crystal & space group & system & functional & calculated band gap [eV] \\
\hline
HfZrSi2O8 & I-4m2 & - & DFT (r2SCAN) & 5.39 \\
cubic perovskite CsCdF3 & Pm-3m & +2% biaxial strain in the (001) plane, other dimensions held & HSE06@PBE & 5.21 \\